First-principles data

The (100) face of HfZr2Ga2 in No. 127 (10.8 Å slab) was studied in GGA-PBEsol, where its surface energy equals 2.26 J/m².